Computed values

formula	space group	system	theory	remark	result
α-cristobalite SiO<sub>2</sub>(101) at a hydroxyl coverage of 4.9 nm⁻² (one OH per silanol Si)	-	reaction O-Ge(OEt)3* + H2O → O-Ge(OH)(OEt)2* + EtOH (co-reactant's ligand exchange; following O-H* + Ge(OEt)4 → O-Ge(OEt)3* + EtOH; the grafted Ge is bonded to one O of the surface), lateral cell size 1.63 nm²	transition-state theory on r2SCAN+rVV10	this method missed its lab check on barriers; a higher saddle may lie on the way; the products lie above the transition state	log_10 r for barrier crossing from the gas phase (r in s⁻¹ per unoccupied site, p = 1 Torr, T = 100 °C) 0.6; log_10 r for barrier crossing from the gas phase (r in s⁻¹ per unoccupied site, p = 1 Torr, T = 200 °C) 0.6; log_10 r for barrier crossing from the gas phase (r in s⁻¹ per unoccupied site, p = 1 Torr, T = 300 °C) 0.6; log_10 r for barrier crossing from the gas phase (r in s⁻¹ per unoccupied site, p = 1 Torr, T = 400 °C) 0.6; lg(k/s⁻¹) for passage over the barrier from the adsorbed state at 100 °C 2.3; lg(k/s⁻¹) for passage over the barrier from the adsorbed state at 200 °C 4.3
the intermediate in the aqueous cleavage of the Si-Ge bond of SiH(GeH3)(OH)-GeH3 (a cluster model of SiGe) by water (helped by H3PO4)	-	3 further explicit waters, etchant at 1 mol/L, direct path with no adduct; at this point: with the bond broken and a new group on the center	ωB97M-V/SMD//B3LYP-D4	-	IAO-derived charge of the silicon center 1.22 e; q<sub>IAO</sub>(leaving Ge) -0.34 e
the gas-phase oxidative addition Ru(C6H6) + CH4 → RuH(C6H6)(CH3)	-	-	CCSD(T)//ωB97X-D3(BJ) (ωB97X-V for some structures)	the same calculation in ωB97M-V missed its lab check on transition metals' reaction enthalpies	enthalpy change from reactants to products at 298 K -91.7 kJ mol⁻¹
inward diffusion of O at the Al-terminated NiAl(100) surface	-	the most weakly bound atom of an adsorbed layer of 4.5 O atoms/nm² (3 per cell), with the others left on the surface, from its most stable site on the surface to that up to 2.15 Å deep	rev-vdW-DF2	not checked against measurements; the layer reconstructs the surface, and other reconstructions may be lower; the saddle leads to a state with a displaced host atom	preexponential factor A at 300 °C 7.1e+12 s⁻¹
α-Al2O3	R-3c	Mg on Al's site next to Zn on Al's site, charge -1, spin 1/2, about C1 symmetry, nucleus: Mg with 6 O at 1.93 to 2.09 Å, part of the defect, 1.98 Å from the atom with the most spin	DD-PBE0 on HSE06 geometries	HSE06, which gave the structure, may spread the hole too far; the isotropic part lacks core polarization	isotropic hyperfine constant a(²⁵Mg) 2.40 MHz; b(²⁵Mg) = (A∥ − a)/2 -0.42 MHz
beta-Ga<sub>2</sub>O<sub>3</sub>	C2/m, No. 12	gallium-site sodium, octahedral Ga position, charge q = 0, defect density 1e20 cm⁻³	HSE06 (partly with r2SCAN force constants) + T-matrix and Boltzmann transport	the same calculation in r2SCAN missed its lab check; the longest shear waves are probably too slow; rough, as an atom is too loosely held to be harmonic	mean phonon-defect scattering rate τ⁻¹ at 1 THz from the mass perturbation V<sub>M</sub> alone 0.034 ns⁻¹
lead zirconium titanium oxide Pb<sub>2</sub>ZrTiO<sub>6</sub>	R3m, No. 160	titanium-site rhodium, Δμ<sub>i</sub> = 0 for all elements, relative to the elemental phases	hybrid DFT (HSE06)	a hybrid suits this metal reservoir poorly; not checked against measurements	defect formation energy at the valence band maximum (q = -3) 15.67 eV
polar orthorhombic HfO<sub>2</sub>	Pca2<sub>1</sub>, No. 29	pair made of oxygen-site carbon and an interstitial hydrogen atom, charge +3, at a 3-fold site of O, C1 symmetry, local vibrational mode: the highest of 5, mainly a stretch of C-H	RPBE at r2SCAN's lattice	-	harmonic vibrational frequency 2957 1/cm